We ran r²SCAN+rVV10 on an isolated slab with 8 metal-atom layers built from bulk ferroelectric Pca21 ZrO2 in the (101) orientation (polar c axis, coverage of 3 HF per 37 Å² on each face) (remark: not checked against measurements; it may have no barrier to the lower form; sensitive to the arrangement of H; only metastable; the k-mesh can miss a band edge) and found that its electron affinity from the bulk CBM at the positive polar surface is 1.38 eV and its bulk-referenced electron affinity (negative polarization face) is 3.59 eV.
We ran one-shot HSE06 on r²SCAN+rVV10 orbitals and geometries on a free-standing (110) film of 12 cation layers cut from polar orthorhombic (Pca21) Hf0.5Zr0.5O2 (polar axis c, Hf and Zr in alternate planes, bare) (remark: not checked against measurements; the k-mesh can miss a band edge) and found that its bulk-referenced electron affinity (average of the two surfaces) is 1.08 eV.
We ran one-shot HSE06 on r²SCAN+rVV10 orbitals and geometries on a slab model of the monoclinic HfO2 (-101) surface (P21/c, free-standing, 8 cation layers) (2 Cl in place of one O, substitution density 1 per 35 Å² on each surface) (remark: not checked against measurements; the k-mesh can miss a band edge) and found that its bulk-referenced electron affinity (average of the two surfaces) is 3.97 eV.
We ran one-shot HSE06 on r²SCAN+rVV10 orbitals and geometries on an isolated slab of 5 cation layers cleaved from bulk rutile TiO2 (P42/mnm) along the (001) plane (clean surface) (remark: not checked against measurements; one-shot gaps come out too wide in this compound; the k-mesh can miss a band edge) and found that its mean electron affinity of the two faces is 2.99 eV and its computed band gap (counting any surface states) is 3.85 eV.